Simulation summary

We ran r²SCAN on PaNiGe (F-43m) and found that its net spin moment is 0.24 μB per atom.